Computed values

| Crystal | Space group | System | Method | Result |
|---|---|---|---|---|
| ZrGeSi4O12 | C2 | - | PBEsol | ⟨dNN⟩ (Zr site, 4-fold coordination) 1.950 Å |
| Al3PAs2 | Imm2 | +1% uniaxial strain along [100] | revPBE | energy relative to the unstrained structure 0.752 meV atom⁻¹; uniaxial tensile stress (negative in compression) 1.074 GPa |
| MnFePtCo intermetallic | P4mm | - | PBEsol | V/N 13 Å3/atom |
| MgCd3S2Se2 | P3m1 | - | r2SCAN | conduction-band effective mass 0.16 m_e |